| Crystal | Symmetry | Case | Method | Remark | Result |
|---|---|---|---|---|---|
| α-cristobalite SiO<sub>2</sub>(101) surface with 4.9 single silanol groups/nm² | - | reaction O-H* + Al(OMe)3 → O-Al(OMe)2* + MeOH (first ligand exchange), simulation box cross-sectional area: 1.63 nm2 | HSE06-D3(BJ)//r2SCAN+rVV10 with a ωB97M-V cluster correction | not checked against measurements | energy change on reactant adsorption (adsorbed minus separated) -1.90 eV; reaction energy with reactants and products at infinite separation -1.59 eV; ΔE<sub>rxn</sub> from separated reactants to products still adsorbed on the surface -2.66 eV; ΔE for desorption of the volatile product 1.07 eV |
| α-quartz GeO2 | P3121 | vacancy of Ge, net spin 1 μB at charge -3 and 0 μB at charge -4 | DD-r2SCAN | one charge is never the lowest (negative U); an unsure charge correction; one vibration describes it poorly; such barriers missed their lab check, and real ones can be far lower | classical barrier to electron trapping by the defect in charge state -3, from configuration-coordinate curves 0.13 eV; Marcus electron-capture barrier, q = -3 0.00 eV; E<sub>b</sub> (Marcus), hole capture, q = -4 1.48 eV |
| baddeleyite-type HfO<sub>2</sub> | - | pair made of fluorine incorporated on the oxygen sublattice and scandium incorporated on the hafnium sublattice, charge +1, spin 1/2, on the O site with 3 Hf at a mean 2.08 Å, about C1 symmetry, nucleus: O with 1 Sc at 2.16 Å and 2 Hf at 2.17 to 2.23 Å, with the most spin | r2SCAN on HSE06 geometries | - | oxygen-17 quadrupole coupling constant (QCC) -11.6 MHz; ∫(ρ↑ − ρ↓) dV over the atom's Voronoi cell 0.666 electrons |
| AlH(N(CH3)2)2 adsorbed on Al-terminated NiAl(100) | - | - | detailed balance with unit sticking on r2SCAN+rVV10//rev-vdW-DF2 | the same calculation in rev-vdW-DF2 missed its lab check on binding energies | log10(k<sub>des</sub>/s⁻¹) at 200 °C -18.7; log10(k<sub>des</sub>/s⁻¹) at 300 °C -12.0; log10(k<sub>des</sub>/s⁻¹) at 400 °C -7.3 |
| reaction Ta(NH2)Cp2* → TaCp2(NH)* + H* on N-terminated ε-TaN(10-11) | - | - | harmonic transition-state theory on optB88-vdW//rev-vdW-DF2 | the same calculation in rev-vdW-DF2 missed its lab check on barriers | decadic logarithm of the forward rate coefficient in s⁻¹ at 200 °C 2.6; decadic logarithm of the forward rate coefficient in s⁻¹ at 300 °C 4.6; decadic logarithm of the forward rate coefficient in s⁻¹ at 400 °C 6.0; 300 °C reverse rate constant per site at unit coverages, log10(k/s⁻¹) -6.5 |
| antiparallel bilayer of GaSe-type AlTe sliding from AbbA BaaB to AbbA CbbC stacking | - | site order: bottom to top, uppercase = anion | rev-vdW-DF2 | not checked against measurements; sensitive to the choice of valence shells | interlayer binding energy (in AbbA CbbC stacking) 15.61 meV/Å²; barrier to slide out of AbbA CbbC stacking 18.44 meV per unit cell; sliding barrier per area (out of AbbA CbbC stacking) 1.275 meV/Å²; sliding energy barrier per cell from AbbA BaaB stacking 17.64 meV per unit cell; peak interlayer shear stress (out of AbbA CbbC stacking) 280 MPa |
| gaseous Fe(dmbd) | - | name: (2,3-dimethylbutadiene)iron | G0W0@ωB97X-D3(BJ)//ωB97X-D3(BJ) | not checked against measurements | electron binding energy of occupied level 1, numbered downward from the highest with degenerate levels taken together 6.5 eV; electron binding energy of occupied level 2, numbered downward from the highest with degenerate levels taken together 7.0 eV; electron binding energy of occupied level 3, numbered downward from the highest with degenerate levels taken together 7.5 eV; electron binding energy of occupied level 4, numbered downward from the highest with degenerate levels taken together 7.9 eV; electron binding energy of occupied level 5, numbered downward from the highest with degenerate levels taken together 9.1 eV; electron binding energy of occupied level 6, numbered downward from the highest with degenerate levels taken together 10.0 eV |
| AlN | P6<sub>3</sub>mc | brittle cleavage along a (10-10) sheet of Sb solutes occupying N lattice sites, wurtzite phase, Sb areal density 1.62 nm⁻², i.e. 1 per 4 in-plane primitive cells, no net charge, cleavage between atomic layers separated by 1.79 Å, mixed Al/N termination on each side | PBEsol on rescaled r2SCAN geometries | not checked against measurements; may depend on the slab's thickness | relaxed ΔW<sub>sep</sub> per Sb atom (bulk-to-surface E<sub>seg</sub>, negative if embrittling) -6.24 eV; relative shift of the relaxed separation work from the pure-crystal value -34.3 %; energy per unit cross-sectional area to cleave into two relaxed surfaces 3.08 J/m² |
| interstitial H near the interface of Al2O3 on Al0.25Ga0.75N(0001) | - | 4.8 Å into the amorphous Al2O3 from interface 1, the Ga face, (0001), of Al0.25Ga0.75N against Al2O3, bonded to 1 O at charge +1, bonded to 1 Al at charge -1 | HSE06 | one site in one model; this method missed its lab check | defect transition level (+1/-1) above E<sub>V</sub> of Al<sub>0.25</sub>Ga<sub>0.75</sub>N 3.27 eV; E<sub>c</sub> − E(+1/-1), Al<sub>0.25</sub>Ga<sub>0.75</sub>N 0.45 eV; defect level (+1/-1) above E<sub>V</sub> of a-Al<sub>2</sub>O<sub>3</sub> 3.88 eV; thermodynamic transition level (+1/-1), energy below the conduction band minimum of amorphous Al<sub>2</sub>O<sub>3</sub> 1.56 eV |
| a free-standing (-111) film of 6 cation layers cut from monoclinic (P21/c) ZrO2 | - | with 2 H2O taken up on each face, doped with 2 Al for Zr and 1 O vacancy per 44 Å² cell, dopants in the second cation layer | r2SCAN+rVV10 | not checked against measurements; sensitive to the arrangement of H | change in vacuum-level discontinuity on dopant incorporation (surface near the dopants minus remote surface) -0.32 eV |
| bare TiN (100) substrate | - | intact adsorbed TiBr4, coverage 0.86 × 10¹⁴ cm⁻² | r2SCAN on r2SCAN+rVV10 geometries | - | work function after adsorption 4.04 eV |
| single nitrogen vacancy near the interface of fully strained Al<sub>0.5</sub>Ga<sub>0.5</sub>N on (0001)-oriented GaN | - | GaN (0001) Ga-face against Al<sub>0.5</sub>Ga<sub>0.5</sub>N, interface 1, 1.6 Å into GaN, site bonded to 4 Ga | HSE06 | one site in one model; this method missed its lab check | U_eff (q = +2) -0.08 eV; U_eff (q = +1) 2.70 eV; U_eff (q = 0) 0.07 eV |
| amorphous multicomponent oxide with In, Ga and Zn cations in a mole ratio of 2:3:1 | - | Ga atom (with a share of the trapped electrons; neighbours O at 1.88, 1.88 and 2.07 Å; nearest metal In at 2.72 Å; 1.45 Å from the defect) at an O vacancy (charge 0; the missing O was bonded to 2 In and 1 Ga; nearest metals Ga at 1.5 Å, In at 2.4 Å, In at 2.5 Å, Zn at 2.9 Å and Ga at 2.9 Å) | LAK on r2SCAN geometries | such values missed their lab check; a learned potential made the glass | ⁷¹Ga quadrupole coupling constant (C_Q) 23.7 MHz; asymmetry parameter of the nuclear quadrupole interaction 0.15 |
| an N vacancy with added H near the interface of Si3N4 on Si(001) | - | 0.3 Å into the amorphous Si3N4 from interface 1 | HSE06 | one site in one model; the defect moves or rebonds away from this site; includes a wider rearrangement of the stack; its depth differs with its charge; not checked against measurements | energy required to remove H as a free atom with E<sub>F</sub> at the bottom of the Si conduction band 1.77 eV |
| hexagonal La<sub>2</sub>O<sub>3</sub> | P-3m1 | pair made of fluorine incorporated on the oxygen sublattice and zirconium incorporated on the lanthanum sublattice, charge 0, on the O site with 6 La at 2.73 Å, atom: O with 1 Zr at 2.13 Å and 4 La at 2.72 to 2.77 Å, 2.1 Å from the defect | PBEsol ΔSCF on r2SCAN geometries | such values missed their lab check | O 1s BE shift referenced to the same crystallographic site in the pristine host 0.45 eV; O 1s core-level shift with respect to the site-averaged pristine bulk value 0.19 eV |
| amorphous indium-gallium oxide (2:1 In:Ga) | - | O atom (bonded to 4 In; to 3 In without the defect; 3.92 Å from the defect) at an O vacancy (charge +2; the missing O was bonded to 3 In and 1 Ga; nearest metals Ga at 1.8 Å, In at 2.1 Å, In at 2.1 Å, In at 2.6 Å and Ga at 3.8 Å) | LAK on r2SCAN geometries | such values missed their lab check; a learned potential made the glass; includes a lasting rearrangement of the glass | ¹⁷O quadrupolar coupling constant C_Q 2.80 MHz |